compound  system  method  remark  vertical transition level for charge +1 to 0 above the VBM of 4H-SiC [eV]  Franck-Condon relaxation energy in charge state 0 after the vertical transition from +1 [eV]  mass-weighted structural difference between the equilibrium geometries in charge states +1 and 0 [amu^½ Å]
O vacancy near the (11̄00)-oriented 4H-SiC/SiO₂ interface  interface 2, depth 1.2 Å into a-SiO₂, 2 silicon neighbors  HSE06  one site in one model; a metastable level; this method missed its lab check; includes rebonding  1.43  1.36  2.8
O vacancy near the (0001)-oriented 4H-SiC/Al₂O₃ interface  5.4 Å inside the a-Al₂O₃ layer, measured from interface 1 with the Si-face (0001) of 4H-SiC, site bonded to 3 Al atoms  HSE06  one site in one model; one charge is only metastable; this method missed its lab check; includes rebonding  1.67  1.80  4.1